Simulation summary

compound; case; theory; remark; result
clean (100) surface of TiN; "Mo(CO)6 adsorbed on a full inhibitor layer of 1-hexyne (bound by BuCCH → C6H9* + ½ H2; 5.6 per nm²), less one molecule per cell,, 1.78 nm² periodic slab, gas held at 10 Pa"; transition-state theory on optB88-vdW//r2SCAN+rVV10; "not checked against measurements; with estimated vibrations"; log10 of the equilibrium fractional coverage of the molecular (non-dissociated) precursor state at 250 °C, ignoring its reactions -5.8
clean Ru(0001); "reaction Ru(tmm)(CO)3 → C7H5O3Ru* + H* (by C-H scission; Ru(tmm)(CO)3 = tricarbonyl(trimethylenemethane)ruthenium) at a full inhibitor layer of p-toluidine (bound by toluidine → C7H8N* + ½ H2; 1.9 per nm²), 1.57 nm² periodic slab, gas held at 10 Pa"; transition-state theory on r2SCAN+rVV10; "not checked against measurements; no path to this product was searched; the inhibitors move aside, over an unknown barrier; with estimated vibrations"; log10 k_r (reverse reaction, k_r in s⁻¹) at 250 °C -14.1
methylated amorphous SiO2 (a model of SiOCH), with 2.8 Si-CH3 and 1.4 OH per nm²; "reaction O-[C3H9Si]* + Cu(hfac)2 → O-Cu(hfac)* + [C3H9Si]hfac (Cu(hfac)2 = bis(hexafluoroacetylacetonato)copper) at a full inhibitor layer of (dimethylamino)trimethylsilane (bound by SiMe3(NMe2) + H* → SiC3H9* + C2H7N; 0.7 per nm²), 1.45 nm² cell"; r2SCAN+rVV10; "an unconfirmed saddle; one patch of a glass that a learned potential made; the slab may have a lower form"; "q_B(reacting Si, TS) from Bader charge analysis 3.00 e; q_B(reacting Cu, TS) from Bader charge analysis 1.28 e"
a-HfO2 with an OH site density of 6.7 sites/nm²; "ZrCl4 adsorbed on a full inhibitor layer of (dimethylamino)trimethylsilane (bound by SiMe3(NMe2) + H* → SiC3H9* + C2H7N; 2.5 per nm²), 1.19 nm² periodic slab model"; transition-state theory on ωB97M-V//r2SCAN+rVV10; "not checked against measurements; one patch of a glass that a learned potential made; with estimated vibrations"; "activation energy of non-dissociative desorption at 250 °C (Arrhenius) 1.54 eV; base-10 logarithm of the rate constant for desorption of the intact molecule in s⁻¹ at 150 °C 0.7; base-10 logarithm of the rate constant for desorption of the intact molecule in s⁻¹ at 250 °C 4.2; base-10 logarithm of the rate constant for desorption of the intact molecule in s⁻¹ at 350 °C 6.6"
clean W(110); "tricarbonyl(trimethylenemethane)ruthenium adsorbed on a full inhibitor layer of butanethiol (bound by BuSH → C4H9S* + ½ H2; 6.1 per nm²), less one molecule per cell,, 1.48 nm² periodic slab, gas held at 10 Pa"; transition-state theory on rev-vdW-DF2//r2SCAN+rVV10; "not checked against measurements; the reference layer relaxed to a lower form; with estimated vibrations"; log10 of the equilibrium fractional coverage of the molecular (non-dissociated) precursor state at 250 °C, ignoring its reactions -9.9
bare Cu(111); "bis(ethylcyclopentadienyl)ruthenium adsorbed on a full inhibitor layer of p-toluidine (bound by toluidine → C7H8N* + ½ H2; 4.0 per nm²), 1.48 nm² cell"; r2SCAN+rVV10; -; "shortest distance from the molecule's C to an inhibitor's H 2.45 Å; z(Ru, precursor) − z(top heavy atom, undisturbed layer) 3.4 Å; sum of the Bader net atomic charges over the adsorbed molecule 0.00 e"
β-Si3N4(0001) with 6.0 OH and 6.0 NH per nm², carrying the product of Ru(chd)(CO)3 → Ru(chd)(CO)2* + CO; reaction Ru(chd)(CO)2* + H2 → RuH(CO)2(chd·H)* (and then RuC8H10O2 leaves to the gas), 1.50 nm² periodic slab model; optB88-vdW//r2SCAN+rVV10; "not checked against measurements; a higher saddle may lie on the way; a lower path may exist; an unconfirmed saddle; the reference surface relaxed to a lower form; the saddle may be that of another motion; the slab has a lower form"; E_TS relative to the separated reactants 0.78 eV